When a surface O atom (bonded to 3 Ru, and to Al of the adsorbate; 0.2 Å above the adsorbate-free surface's top heavy atom) beside reacted AlHMe2 (split into CH4Al (on O and Ru) and CH3 (on Ru)) on Ru(0001)-(2×2) with 0.25 ML of O in hcp sites (surface coverage 0.99 nm⁻²) is calculated with r2SCAN+rVV10 (remark: other products may be lower), the shortest bond length O-Ru is 2.11 Å, the longest bond length O-Ru is 2.13 Å and the bond length O-Al (to the adsorbate) is 1.84 Å.